DFT results

formula & space group & system & method & result \\
\hline
Hf2SnSiO8 & Pc & 2 + 2 superlattice & GGA-PBE & formation energy -2.66 eV/atom \\
Th2P2SeS & P4mm & SL with (m, n) = (1, 1) & GGA-PBEsol & formation energy -1.55 eV/atom \\
ScTlSeS & P2/m & SL with (m, n) = (1, 1) & GGA-PBE & hole mass (harmonic mean over directions) 0.269 m_e \\
TaS2 (tantalum disulphide) & - & free-standing 2D crystal, two monolayers in the same orientation, sulfur above sulfur & r2SCAN+D3(BJ) & work function 5.12 eV \\
Cs2SnPbCl6 & P4/mmm & 2 + 2 superlattice & GGA-PBEsol & density 3.854 g/cm³; mean distance to the nearest neighbour 3.005 Å; lattice constant a 5.577 Å; lattice constant c 22.29 Å; mean distance from Sn to its 6 nearest neighbours 2.776 Å; mean distance from Pb to its 6 nearest neighbours 2.800 Å \\
Cd2ZnHgS2Se2 & R3m & SL with (m, n) = (1, 1) & PET-OMAD-S (machine-learned potential) & bulk modulus 58 GPa \\
Ga2ScAlAs4 & Pm & SL with (m, n) = (1, 1) & HSE & calculated band gap 1.41 eV \\
ScGaAl2O6 & Cm & SL with (m, n) = (1, 1) & GGA-PBEsol & formation energy -2.92 eV/atom \\
PdPtGeSi & P21 & SL with (m, n) = (2, 2) & MACE-MPA-0 (machine-learned potential) & shear modulus (Hill average) 50.46 GPa; Young's modulus (Hill average) 135.6 GPa \\
IrPt & P-3m1 & 3 + 3 superlattice & GGA-PBEsol & resistivity times mean free path, ρλ (along c) 7.417 10⁻¹⁶ Ω m² \\
ordered In0.5Al0.5N & Cm & - & GGA-PBEsol & lattice constant a 12.13 Å; lattice constant b 3.307 Å; lattice constant c 5.774 Å; density 5.502 g/cm³; mean distance to the nearest neighbour 1.960 Å; β of the conventional cell 117.7 ° \\
HfZrTi2Nb2N6 & P3m1 & SL with (m, n) = (1, 1) & AM05 & formation energy -1.79 eV/atom \\